## CdGa$_2$SnAs$_4$ (No. 82)
r²SCAN results
net magnetization: 0.00 μB/atom

## LaNiCd (No. 189)
r²SCAN results
net magnetization: 0.00 μB/atom

## Ba$_2$VSi$_2$O$_8$ (No. 100)
r²SCAN+U results
remark: the magnetic order is undecided
net magnetization: 0.00 μB/atom

## Rb$_2$MnSe$_3$ (No. 63)
r²SCAN results
remark: the magnetic order is undecided
net magnetization: 0.50 μB/atom